Computed values

TaNbCN (space group P3m1), v_Nb^0 center (site 3 of 3), 48-atom supercell, referenced to the pure elements by r²SCAN+SOC (remark: doubtful: it includes the strain energy of another functional's geometry) → energy of formation 3.7 eV
Mg8Pt2Bi3 (space group Cmmm), neutral Bi vacancy (11-fold site), 26-atom cell, from the pure elements by LDA (remark: doubtful: it includes the strain energy of another functional's geometry) → energy of formation 1.3 eV
Na2AgPbCl6 (space group R3), neutral Cl vacancy (site 2 of 2), 30-atom cell, from the pure elements by PET-MAD-S 1.6 (machine-learned potential) → energy of formation 0.6 eV
Co6ZrSi4 (space group P-6m2), neutral Si vacancy (9-fold site), 33-atom cell, from the pure elements by BLYP (remark: doubtful: it includes the strain energy of another functional's geometry) → energy of formation 2.5 eV
D019 Mg3Y, Mg_Y^0 center, in the yttrium-rich limit, using a cell of 24 atoms by LDA (remark: doubtful: it includes the strain energy of another functional's geometry) → energy of formation 0.9 eV
Mg3Si2 (space group P4/mbm), v_Mg^0 center (4-fold site), in the silicon-rich limit, using a cell of 40 atoms by SCAN+rVV10 (remark: doubtful: it includes the strain energy of another functional's geometry) → energy of formation 1.3 eV
Hf2Ti3Rh (space group R-3m), neutral Rh vacancy, 24-atom cell, from the pure elements by HSE06 (remark: doubtful: it includes the strain energy of another functional's geometry) → energy of formation 4.4 eV
Ti3MoNi2 (space group P4/mmm), Ti_Ni^0 center, 24-atom supercell, referenced to the pure elements by HSE06 (remark: doubtful: it includes the strain energy of another functional's geometry) → energy of formation 1.3 eV
CaZn4Si3 (space group P4/mmm), v_Zn^0 center, 32-atom supercell, referenced to the pure elements by PET-OMat-S (machine-learned potential) → energy of formation 0.5 eV
Sn5Ge7 (space group P3m1), neutral Ge vacancy (site 7 of 7), 36-atom cell, Sn-rich by LDA (remark: doubtful: it includes the strain energy of another functional's geometry) → energy of formation 1.7 eV
Au4In2Sb (space group P21/m), neutral In vacancy (6-fold site), 28-atom cell, from the pure elements by PET-MAD-S 1.6 (machine-learned potential) → energy of formation 0.9 eV
TaCuAl2 (space group P4/mmm), Al_Cu^0 center, 32-atom supercell, referenced to the pure elements by SCAN (remark: doubtful: it includes the strain energy of another functional's geometry) → energy of formation 0.2 eV
K2Mg2Si2O7 (space group P-31m), v_Si^0 center, 39-atom supercell, referenced to the pure elements by r²SCAN+D3(BJ) → energy of formation 14.9 eV
InGa5P2As4 (space group Cm), Ga_As^0 center (site 2 of 4), 36-atom supercell, referenced to the pure elements by MACE-MPA-0 (machine-learned potential) → energy of formation 1.2 eV
La2Pt4AuSn3 (space group P-4m2), Pt_La^0 center, 30-atom supercell, referenced to the pure elements by HSE06 (remark: doubtful: it includes the strain energy of another functional's geometry) → energy of formation 3.7 eV
BC8 silicon, v_Si^0 center, 32-atom supercell, referenced to the pure elements by modified Tersoff (force field) → energy of formation 1.5 eV; vs experimental value: Si (Fd-3m): vacancy formation energy = 4 eV (single crystal, approximate value, deduced from VH4 complex concentration, quenching of hydrogen-doped samples)